DFT results

SiH2F2 adsorbed on Si-terminated hexagonal MoSi2(10-11) was studied in r²SCAN+rVV10//rev-vdW-DF2 (remark: the same calculation in rev-vdW-DF2 missed its lab check), where its ΔE_ads (negative for stable adsorption) equals -0.26 eV and its E_f [HF(g)/SiH4(g)/H2(g) reference] equals -2.87 eV.

Within DFT-r2SCAN, a free-standing (111) slab, 0.61 nm thick, of NTi (#225) (thickness 5 atomic layers, two Ti-terminated surfaces, T = 300 K, I ∥ [10-1]) (remark: not checked against measurements; magnetic here, unlike the bulk, perhaps spuriously) is found to have a Sharvin conductance per unit width of 4.97 G₀/nm, a ballistic electrical conductance divided by cross-section area of 0.630 ×10¹⁵ S/m², a Sharvin conductance per unit area relative to the bulk value of 0.502, a CRTA conductivity divided by the bulk value at identical τ of 0.228 and a G↑/(G↑ + G↓) in the ballistic limit (↑ = majority spin) of 17 %.

Within DFT-r2SCAN, the N_O defect in a-In-Ga-Zn-O with a cation ratio of In:Ga:Zn = 1:1:4 (O site originally coordinated by two Ga at 1.85 and 1.85 Å and one Zn at 1.92 Å) (remark: a learned potential made the glass; not checked against measurements, and a related check on crystals missed; the RPA puts such levels lower in energy; one site in one model) is found to have a transition level ε(+1/-1) measured down from the CBM of 0.77 eV.

monoclinic HfO2, space group P21/c, with Gd on 12.5% and Ta on 12.5% of cation sites (fully relaxed Hf24Gd4Ta4O64 supercell, one special quasi-random structure) was studied in DFT-r2SCAN (remark: not checked against measurements), where its mean electronic dielectric constant equals 4.64.